Calculated properties

## chlorine interstitial defect in a-Ga-Zn-O, Ga/Zn = 1/5, at a site where it rests at charge -1 as a chloride ion, with Cl bonded to Zn at 2.33 Å, Zn at 2.54 Å, Zn at 2.66 Å, Zn at 2.82 Å, Fermi level at the conduction band minimum, against ½Cl2
HISS results
remark: a learned potential made the glass; not checked against measurements; one site in one model; includes a lasting rearrangement of the glass
formation energy (charge -1): -1.57 eV

## trigonal Ta$_2$C (tantalum carbide) [No. 164], vacancy-mediated migration of titanium, substitutional on the Ta site, paired with V_Ta
RPBE on r2SCAN geometries results
remark: the same calculation in r2SCAN missed its lab check
activation energy of diffusion at a fixed vacancy concentration: 3.13 eV